First-principles data

r2SCAN meta-GGA gives neutral Va_{Hg} (site 2 of 2) in Cd₃Hg₂ZnS₆ (#156) (48-atom cell) an average outward displacement of the defect's nearest neighbors of -0.200 Å and a max. displacement of host atoms of 0.214 Å.

r2SCAN meta-GGA predicts that a neutral As vacancy in In5GaP4As2 (P-4m2) (24-atom cell) has an average outward displacement of the defect's nearest neighbors of -0.182 Å and a max. displacement of host atoms of 0.996 Å.

r2SCAN meta-GGA predicts that neutral Ag_{Mg} (next to 4 Ag, 8 Ca and 2 Mg) in Ca₃Mg₂Ag (#12) (36-atom cell) has an average outward displacement of the defect's nearest neighbors of -0.016 Å and a max. displacement of host atoms of 0.158 Å.

r2SCAN meta-GGA gives a neutral Mo vacancy in V2MoRu3 (P4/mmm) (24-atom cell) an average outward displacement of the defect's nearest neighbors of -0.059 Å and a max. displacement of host atoms of 0.240 Å.